Computed values

r2SCAN gives the (100) surface of tetragonal Rb2Cu2TiS4 in P4_2/mcm (a half-occupied layer of Cu termination above Rb) a surface energy of 0.46 J/m2.
r2SCAN gives the (110) surface of β-Li3TaO4 in C2/c (ending in Li2O2 over Li) a surface energy of 0.95 J/m2.